First-principles data

GaN (gallium nitride), Ga-on-N antisite defect (Ga_N), charge +3, spin 1/2, about Cs symmetry, nucleus: Ga with 3 N at 1.85 to 1.99 Å and 1 Ga at 2.39 Å, 2.39 Å from the atom with the most spin, mean of 2 alike by PBEsol on HSE06 geometries (remark: this charge is never the stable one; the isotropic part lacks core polarization) → A_iso(⁶⁹Ga) 56.9 MHz, axial hyperfine coupling constant b of ⁶⁹Ga (with A∥ = a + 2b) 17.3 MHz
InGaZnO₄ (IGZO) (#10), Rh dopant on a Ga site (Rh_Ga), Ga and Zn ordered in rows, charge +1, spin 1/2, about Cs symmetry, nucleus: Ga with 4 O at 1.88 to 1.91 Å, 3.15 Å from the atom with the most spin by HSE06 (remark: the isotropic part lacks core polarization) → A_iso(⁶⁹Ga) -6.94 MHz, axial hyperfine coupling constant b of ⁶⁹Ga (with A∥ = a + 2b) 0.35 MHz
zinc-blende GaAs (F-43m), Cl on As's site, charge +1, spin 1/2, about C3v symmetry, nucleus: Ga with 4 As at 2.45 Å, 4.0 Å from the atom with the most spin, mean of 3 alike by HSE06 (remark: this charge is never the stable one; the isotropic part lacks core polarization) → A_iso(⁶⁹Ga) 167 MHz, axial hyperfine coupling constant b of ⁶⁹Ga (with A∥ = a + 2b) 5.55 MHz
β-gallium(III) oxide (#12), Zn dopant on a Ga site (Zn_Ga), charge +1, spin 1, on the Ga site with 4 O at a mean 1.84 Å, about Cs symmetry, nucleus: Ga with 4 O at 1.82 to 1.87 Å, 3.23 Å from the atom with the most spin by PBEsol on HSE06 geometries (remark: the isotropic part lacks core polarization) → A_iso(⁶⁹Ga) -29.5 MHz, axial hyperfine coupling constant b of ⁶⁹Ga (with A∥ = a + 2b) 0.68 MHz